Within ωB97M-V/SMD//B3LYP-D4, the aqueous oxidation of the Si-Si bond of SiF-Si at a corner of a ten-atom cage cut from silicon and capped with H, as on a (111) face (a cluster model of silicon) by H2O2 with HCl (3 further explicit waters, etchant at 1 mol/L, its parts already together, multistep oxidation) (remark: this method missed its lab check) is found to have an overall free-energy barrier ΔG‡ (25 °C, largest climb from the reactants or any earlier minimum) of 100.0 kJ/mol and a log10 k (Eyring, per bond, k in s⁻¹, 25 °C, 1 M preassociated etchant) of -4.7.

oxygen vacancy (V_O) in the vicinity of the HfSiO4/Si(001) interface (7.1 Å into the amorphous HfSiO4 from interface 1, the upper (001) face of Si against HfSiO4, total charge 0, reaction: the O vacancy + H2 → 2 H on its cations) was studied in r2SCAN+rVV10 (remark: one path at one site in one model; not checked against measurements), where its Ea (forward) equals 0.65 eV, its ETS − EFS equals 1.12 eV and its energy of the final state relative to the initial state equals -0.48 eV.

Within r²SCAN, an H atom (neighbours Zn at 1.57 Å (which has 3 O), Zn at 1.73 Å (4 O); nearest O at 2.55 and 2.67 Å) at an O vacancy holding one H (charge -1; as H on metal; the missing O was bonded to 1 Ga and 2 Zn; nearest metals Zn at 1.5 Å, Zn at 2.1 Å, Ga at 2.7 Å, Ga at 2.9 Å and Ga at 3.4 Å) in a-Ga-Zn-O (cation ratio Ga:Zn = 1:1) (remark: such values missed their lab check, which had only other elements; a learned potential made the glass; metals trap two of the electrons) is found to have a ²H C_Q of 0.082 MHz and a quadrupolar asymmetry parameter ηQ of 0.27.

a T-phase (P42/nmc) HfO2 (001) film with 6 layers of metal ions and vacuum on both sides (indexing cell: 3.6 × 3.6 × 5.2 Å, surface substitution: O → 2 F, count on each face: 1 per 25 Å² cell) was studied in PBEsol on r2SCAN+rVV10 geometries (remark: not checked against measurements; the film left that phase as it relaxed, and what it became depends on the search), where its excess energy normalised to surface area, averaged over both sides, taking the crystal and free HF and H2O at 0 K as zero equals -0.333 J/m² and its excess energy over the bulk monoclinic (P21/c) polymorph and free HF and H2O molecules at 0 K equals 46.8 meV per cation.

An Al–S defect pair (AlC–SC) in cubic diamond (C) (charge 0, spin 1/2, about Cs symmetry, nucleus: Al with 6 C at 1.74 to 2.33 Å and 1 S at 2.01 Å, part of the defect, 2.01 Å from the atom with the most spin) was studied in PBEsol on HSE06 geometries, where its aluminum-27 nuclear quadrupole coupling eQV_zz/h equals 29.0 MHz and its Voronoi spin population of the atom equals 0.006 electrons.

Ir incorporated on the Mg sublattice (IrMg) in ordered Mg0.25Zn0.75Se (space group P-43m) (ordered phase of the alloy) was studied in r2SCAN with HSE06 band edges, where its zero-phonon line (ZPL) for electron capture at q = +1 equals 1.67 eV, its reorganisation energy λ for electron capture by a centre of charge +1 equals 0.35 eV, its mean phonon energy Eph for capture of an electron by the +1 charge state equals 20 meV, its lower bound on the electron–phonon coupling strength (Huang–Rhys S) for electron capture at defect charge +1 equals 17.1, its classical CC-diagram barrier to nonradiative electron trapping by a defect of charge +1 equals 1.25 eV and its FWHM at 300 K of the luminescence from electron capture by a centre of charge +1 equals 0.32 eV.

The band of the symmetric Zn-O stretch of O bonded to Al and two Zn (mixed with the Zn-O stretch of OH bonded to two Zn; In-O stretch of OH bonded to Al and In; one mode per cell) at the reacting site after the step O-AlCl2* + H2O → O-AlCl(OH)* + HCl (earlier: AlCl3 monomer binds at O-H and loses Cl as HCl) on a-InGaZnO4 surface at a coverage of 6.9 OH/nm² (cell area 1.2 nm²) was studied in PBEsol (remark: one small patch, and a learned potential made the glass; the product may have lower forms), where its mean internuclear distance r of the bonds taking part in the stretch equals 1.926 Å.

Within r2SCAN+rVV10, the band of the rock of CH3 bonded to three Ru (the lower in wavenumber of 2 such; one mode per cell) at the reacting site after the step AlMe2(OiPr) → AlMe(OiPr)* + Me* on bare Ru(0001) (1.0 nm² cell) (remark: not checked against measurements; the product may have lower forms) is found to have an IR band intensity per simulation cell (electric field along the surface normal) of 0.2 km/mol.

An In atom (bonded to 6 O; 2.03 Å from the defect) at an O vacancy (charge +2; the missing O was bonded to 2 In and 1 Ga; nearest metals In at 2.0 Å, In at 2.3 Å, Ga at 2.5 Å, In at 3.1 Å and In at 3.4 Å) in amorphous indium gallium zinc oxide with an atomic ratio of In:Ga:Zn = 2:1:1 was studied in LAK on r2SCAN geometries (remark: such values missed their lab check, which had only other elements; a learned potential made the glass; includes a lasting rearrangement of the glass), where its nuclear quadrupole interaction constant C_Q(¹¹⁵In) equals 285 MHz.

Ti on Si's site near the interface of Si4O5N2 on Si(001) (1.5 Å into the amorphous Si4O5N2 from interface 2, at a site bonded to 1 N + 3 O, Fermi level at the VBM of Si, against hcp Ti and Si) was studied in r²SCAN (remark: one site in one model; not checked against measurements), where its ΔEf, charge state 0 equals -0.05 eV.

Within DD-PBE0 on HSE06 geometries, Li on Al's site in alpha-Al2O3 (space group R-3c) (charge -1, spin 1/2, about C1 symmetry, nucleus: Li with 5 O at 1.83 to 2.23 Å, part of the defect, 2.41 Å from the atom with the most spin) is found to have a contact hyperfine coupling to the lithium-7 nucleus of -2.36 MHz, a dipolar HFCC A_dip of ⁷Li (A∥ = A_iso + 2A_dip) of 2.04 MHz, a CQ(⁷Li) of -0.16 MHz and a Voronoi spin population of the atom of 0.002 electrons.

A Zr atom (bonded to 1 F at 2.13 Å and 6 O at 2.13 to 2.34 Å; bonded to the added F; 1.6 Å into the orthorhombic Hf0.5Zr0.5O2 from the interface) at an O vacancy with added F (charge 0; spin moment 1 μB; 0.7 Å into the orthorhombic Hf0.5Zr0.5O2 from the interface) in a stack of o-Hf0.5Zr0.5O2(100) on a-SiO2 was studied in PBEsol ΔSCF on HSE06 geometries (remark: atoms' shifts narrowly missed their lab check; one small model of the interface; the alloy is an ordered stand-in), where its initial-state part of the Zr 3d CLS referenced to the defect-free o-Hf0.5Zr0.5O2 mean line equals -0.39 eV and its Zr 3d core-level shift due to final-state effects, taking as reference the mean line inside the defect-free orthorhombic Hf0.5Zr0.5O2 film equals -0.77 eV.

Within rev-vdW-DF2, the band of the skeletal bend at C bonded to three C and Ru (mixed with the symmetric Ru-C stretch of C bonded to three C and Ru; C-C stretch of CH3 bonded to C; the 2nd highest in wavenumber of 4 such; one mode per cell) at the reacting site after the step O-H* + Ru(EtCp)(dmpd) → O-Ru(dmpd)* + EtCpH (dmpd = 2,4-dimethylpentadienyl) on hydroxylated (101) face of α-cristobalite SiO2 with 4.9 OH nm⁻² present as single silanols (cell area 1.6 nm²) (remark: not checked against measurements; the product may have lower forms) is found to have an IR band intensity per simulation cell (electric field along the surface normal) of 0.1 km/mol.

Within r²SCAN, an O atom (bonded to 2 In and 2 Zn; to 3 In and 1 Zn without the defect; 3.40 Å from the defect) at an O vacancy (charge +2; the missing O was bonded to 2 In and 2 Zn; nearest metals Zn at 2.1 Å, Zn at 2.5 Å, In at 2.5 Å, Zn at 2.9 Å and In at 2.9 Å) in a-In-Zn-O (cation ratio In:Zn = 1:3) (remark: such values missed their lab check; a learned potential made the glass; includes a lasting rearrangement of the glass) is found to have a ¹⁷O C_Q of 2.66 MHz and a quadrupolar asymmetry parameter ηQ of 0.78.

Within PBE0-D3(BJ)/SMD//B3LYP-D4, the reaction of Si(OH)F2-OH with HF and H3PO4 in water that cleaves its Si-O bond (3 more waters included explicitly, 1 mol dm⁻³ etchant with its components already associated, proceeds associatively) (remark: this method missed its lab check) is found to have an overall free-energy barrier ΔG‡ (25 °C, largest climb from the reactants or any earlier minimum) of 34.5 kJ/mol and a log10 k (Eyring, per bond, k in s⁻¹, 25 °C, 1 M preassociated etchant) of 6.8.

B atom migration along the coincidence-matched Cu(111)/TiN(111) heterointerface with Ti-terminated TiN (4:3 coincidence cell, rotation angle 30°, TiN strained by -2.4% and -2.4%) was studied in PBEsol (remark: the same calculation in r2SCAN missed its lab check; an idealized interface), where its E_segr vs the solute in its ground-state site in bulk Cu (<0 = bound) equals -1.29 eV.